DFT results

Task: estimate the DFT-PBEsol result for Ag2FeCuAs2O8 [P-4].
Answer: lattice constant a 5.659 Å, density 5.296 g/cm³ and mean distance to the nearest neighbour 1.839 Å